{"compound": "ordered Mg0.5Cd0.5O", "space_group": "Cm", "system": "Li atom occupying a Mg lattice site (Li(Mg)), site 2a at 0 0 0", "method": "r2SCAN with HSE06 band edges", "unpaired-spin count for q = +1": 0.00, "unpaired-spin count for q = 0": 1, "unpaired-spin count for q = -1": 0.00}
{"compound": "Sc0.2In1.8Si2O7", "space_group": "C2/m", "system": "random alloy", "method": "r2SCAN", "ΔE_f [eV atom⁻¹]": -2.60}